Calculated properties

We ran r2SCAN on HSE06 geometries on a P dopant on a C site neighboring a Mg dopant on a Si site in 4H-carborundum in P6<sub>3</sub>mc, no. 186 (4H polytype, charge 0, spin 1/2, on the quasi-cubic site of C and the quasi-cubic site of Si, about Cs symmetry, nucleus: P with 3 Si at 2.13 to 2.15 Å and 1 Mg at 2.34 Å, part of the defect, 3.22 Å from the atom with the most spin) and found that its net spin on the atom (in its Voronoi cell) is 0.030 electrons. When Ta on Hf's site next to Y on Hf's site in HfO2 in Pca21 (charge +1, spin 1/2, about C1 symmetry, nucleus: Ta with 7 O at 1.92 to 2.25 Å, part of the defect, 4.84 Å from the atom with the most spin) is calculated with PBEsol on HSE06 geometries (remark: the electron may be partly the host's own), the net spin on the atom (in its Voronoi cell) is 0.000 electrons. When a N dopant on an O site neighboring an Al dopant on a Zr site in ordered Hf<sub>0.5</sub>Zr<sub>0.5</sub>O<sub>2</sub> in Pc, no. 7 (polar orthorhombic phase, Hf and Zr in alternate (001) planes, charge +3, spin 1/2, on the O site with 1 Hf and 2 Zr at a mean 2.11 Å, about C1 symmetry, nucleus: Hf with 7 O at 2.06 to 2.30 Å, 3.1 Å from the atom with the most spin) is calculated with DD-PBE0 on HSE06 geometries, the net spin on the atom (in its Voronoi cell) is 0.010 electrons. When a P dopant on a Si site neighboring a P dopant on a Si site in zircon-type hafnium(IV) silicate (charge -1, spin 1/2, about C1 symmetry, nucleus: P with 4 O at 1.68 to 1.74 Å and 1 P at 2.23 Å, part of the defect and with the most spin) is calculated with PBEsol on HSE06 geometries (remark: this charge is never the stable one), the net spin on the atom (in its Voronoi cell) is 0.405 electrons. We ran HSE on Y on Al's site next to Zr on Al's site in α-Al2O3 in R-3c (charge -1, spin 1, about C1 symmetry, nucleus: Y with 6 O at 2.10 to 2.30 Å, part of the defect, 2.7 Å from the atom with the most spin) and found that its net spin on the atom (in its Voronoi cell) is 0.313 electrons, its net s spin on the atom (in its PAW sphere) is 0.010 electrons, its net p spin on the atom (in its PAW sphere) is 0.056 electrons, its net d spin on the atom (in its PAW sphere) is 0.333 electrons and its net f spin on the atom (in its PAW sphere) is 0.024 electrons. We ran r2SCAN on HSE06 geometries on Be on Al's site next to a vacancy of N in wurtzite AlN in P63mc (charge -1, spin 1/2, about Cs symmetry, nucleus: N with 4 Al at 1.86 to 1.94 Å, 4.78 Å from the atom with the most spin, mean of 2 alike) and found that its net spin on the atom (in its Voronoi cell) is 0.052 electrons. When Ir on Si's site in β-Si3N4 in P63/m (charge -2, spin 1/2, about C1 symmetry, nucleus: Si with 4 N at 1.64 to 1.76 Å, 3.14 Å from the atom with the most spin) is calculated with r2SCAN on HSE06 geometries (remark: the ground state is unsure), the net spin on the atom (in its Voronoi cell) is 0.007 electrons. We ran HSE on a Mg dopant on a Ga site neighboring a Fe dopant on a Ga site in hexagonal gallium mononitride (charge -1, spin 5/2, about Cs symmetry, nucleus: Mg with 4 N at 2.03 to 2.05 Å, part of the defect, 3.16 Å from the atom with the most spin) and found that its net spin on the atom (in its Voronoi cell) is 0.008 electrons, its net s spin on the atom (in its PAW sphere) is 0.001 electrons, its net p spin on the atom (in its PAW sphere) is 0.002 electrons and its net d spin on the atom (in its PAW sphere) is 0.001 electrons. We ran PBEsol on HSE06 geometries on a Co dopant on a La site in hexagonal lanthanum sesquioxide (charge -1, spin 3/2, about C3v symmetry, nucleus: La with 7 O at 2.37 to 2.84 Å, 3.92 Å from the atom with the most spin, mean of 6 alike) and found that its net spin on the atom (in its Voronoi cell) is 0.005 electrons. We ran PBEsol on HSE06 geometries on substitutional N neighboring substitutional Al in diamond-cubic germanium (at the measured lattice, charge -1, spin 1/2, about Cs symmetry, nucleus: Ge with 4 Ge at 2.45 Å, 6.22 Å from the atom with the most spin) (remark: this charge is never the stable one) and found that its net spin on the atom (in its Voronoi cell) is 0.018 electrons. We ran PBEsol on HSE06 geometries on a Hf dopant on a Ge site neighboring a Hf dopant on a Ge site in quartz-type germanium(IV) oxide (charge +1, spin 1/2, about C1 symmetry, nucleus: Ge with 4 O at 1.73 to 1.74 Å, 3.36 Å from the atom with the most spin) (remark: a lower, rearranged state exists) and found that its net spin on the atom (in its Voronoi cell) is -0.001 electrons. When Na in an interstitial position neighboring a C dopant on a Si site in quartz (silicon(IV) oxide) in P3<sub>2</sub>21, no. 154 (charge 0, spin 1/2, about C1 symmetry, nucleus: Si with 4 O at 1.60 to 1.65 Å, 2.69 Å from the atom with the most spin) is calculated with r2SCAN on HSE06 geometries, the net spin on the atom (in its Voronoi cell) is 0.004 electrons. When Sn on Zr's site in monoclinic ZrO2 in P21/c (charge -1, spin 1/2, about C1 symmetry, nucleus: Sn with 6 O at 2.07 to 2.37 Å, part of the defect and with the most spin) is calculated with DD-PBE0 on HSE06 geometries (remark: this charge is never the stable one), the net spin on the atom (in its Voronoi cell) is 0.390 electrons. We ran r2SCAN on HSE06 geometries on an O dopant on a N site neighboring a Mg dopant on a B site in hexagonal boron nitride (at the measured lattice, charge -1, spin 1/2, about Cs symmetry, nucleus: N with 3 B at 1.44 to 1.51 Å and 1 Mg at 2.29 Å, 1.51 Å from the atom with the most spin) and found that its net spin on the atom (in its Voronoi cell) is 0.043 electrons. We ran DD-PBE0 on HSE06 geometries on a Sb dopant on a Si site neighboring a P dopant on a Ge site in zinc-blende Si<sub>0.5</sub>Ge<sub>0.5</sub> (an ordered alloy, charge +1, spin 1/2, about C3v symmetry, nucleus: P with 3 Si at 2.29 Å and 1 Sb at 2.76 Å, part of the defect and with the most spin) and found that its net spin on the atom (in its Voronoi cell) is 0.228 electrons. When a Bi dopant on a Sn site in cassiterite (tin(IV) oxide) (charge 0, spin 1/2, about D2h symmetry, nucleus: Bi with 6 O at 2.16 to 2.18 Å, part of the defect and with the most spin) is calculated with PBEsol on HSE06 geometries, the net spin on the atom (in its Voronoi cell) is 0.174 electrons. When Mn in an interstitial position neighboring substitutional Au in elemental silicon-I (charge +1, spin 3/2, about C3v symmetry, nucleus: Si with 4 Si at 2.33 to 2.36 Å, 6.01 Å from the atom with the most spin, mean of 3 alike) is calculated with r2SCAN on HSE06 geometries (remark: may be spin-contaminated; sensitive to the k-mesh), the net spin on the atom (in its Voronoi cell) is -0.021 electrons. We ran DD-PBE0 on HSE06 geometries on H in an interstitial position neighboring a Si dopant on an In site in zinc-blende indium monophosphide in F-43m, no. 216 (charge +1, spin 1/2, about C3v symmetry, nucleus: Si with 1 H at 1.75 Å and 3 P at 2.27 Å, part of the defect, 3.33 Å from the atom with the most spin) (remark: this charge is never the stable one) and found that its net spin on the atom (in its Voronoi cell) is 0.236 electrons. When a Tc dopant on a Ti site in tetragonal strontium titanium trioxide (charge +1, spin 1, about C1 symmetry, nucleus: Tc with 6 O at 1.89 to 2.01 Å, part of the defect and with the most spin) is calculated with r2SCAN on HSE06 geometries (remark: some of the distortion may be the host's own), the net spin on the atom (in its Voronoi cell) is 1.376 electrons. When a S dopant on an As site neighboring a N dopant on an As site in ZB gallium monoarsenide (charge 0, spin 1/2, about Cs symmetry, nucleus: Ga with 1 S at 2.42 Å and 3 As at 2.44 to 2.45 Å, 4.46 Å from the atom with the most spin) is calculated with PBEsol on HSE06 geometries (remark: this charge is never the stable one; probably depends on the cell's size), the net spin on the atom (in its Voronoi cell) is 0.026 electrons. We ran DD-PBE0 on HSE06 geometries on substitutional Mn in cubic diamond (carbon) (charge +1, spin 1, about C3v symmetry, nucleus: Mn with 12 C at 1.77 to 2.56 Å, part of the defect and with the most spin) and found that its net spin on the atom (in its Voronoi cell) is 2.147 electrons. We ran PBEsol on HSE06 geometries on a Ni dopant on a Ti site in rutile titanium(IV) oxide (charge -2, spin 1, about D2h symmetry, nucleus: Ni with 6 O at 2.04 to 2.05 Å, part of the defect and with the most spin) and found that its net spin on the atom (in its Voronoi cell) is 1.489 electrons. We ran r2SCAN on HSE06 geometries on Ni on Si's site in Si2N2O in Cmc21 (charge 0, spin 2, about C1 symmetry, nucleus: Si with 1 O at 1.61 Å and 3 N at 1.71 to 1.75 Å, 3.09 Å from the atom with the most spin) and found that its net spin on the atom (in its Voronoi cell) is 0.004 electrons. When Zr on Ga's site in zinc-blende GaP in F-43m (charge -1, spin 1, about Td symmetry, nucleus: P with 4 Ga at 2.35 to 2.37 Å, 4.53 Å from the atom with the most spin, mean of 12 alike) is calculated with HSE, the net spin on the atom (in its Voronoi cell) is 0.008 electrons and the net p spin on the atom (in its PAW sphere) is 0.002 electrons. When H in an interstitial position neighboring a Ge dopant on an Y site in cubic yttrium sesquioxide in Ia-3, no. 206 (charge +1, spin 1/2, on the Y site with 6 O at a mean 2.28 Å, about C1 symmetry, nucleus: Y with 6 O at 2.22 to 2.33 Å, 3.71 Å from the atom with the most spin) is calculated with HSE (remark: this charge is never the stable one), the net spin on the atom (in its Voronoi cell) is 0.007 electrons, the net s spin on the atom (in its PAW sphere) is 0.001 electrons, the net p spin on the atom (in its PAW sphere) is 0.004 electrons, the net d spin on the atom (in its PAW sphere) is 0.007 electrons and the net f spin on the atom (in its PAW sphere) is 0.001 electrons. When Bi on Zn's site in wurtzite ZnO in P63mc (charge +2, spin 1/2, about C3v symmetry, nucleus: Bi with 4 O at 2.10 to 2.11 Å, part of the defect, 2.1 Å from the atom with the most spin) is calculated with HSE, the net spin on the atom (in its Voronoi cell) is 0.140 electrons, the net s spin on the atom (in its PAW sphere) is 0.166 electrons, the net p spin on the atom (in its PAW sphere) is -0.075 electrons and the net d spin on the atom (in its PAW sphere) is -0.001 electrons. When a Sc dopant on a Mg site neighboring a Ga dopant on a Mg site in B1 magnesium monoxide (charge +1, spin 1/2, about C2v symmetry, nucleus: Sc with 6 O at 2.09 to 2.12 Å, part of the defect, 3.07 Å from the atom with the most spin) is calculated with r2SCAN on HSE06 geometries (remark: this charge is never the stable one), the net spin on the atom (in its Voronoi cell) is 0.000 electrons.